| Crystal | Symmetry | Functional | Atomic volume [Å³ per atom] |
|---|---|---|---|
| BaCu₂TiS₃Se | P1, triclinic | PBEsol | 22.5 |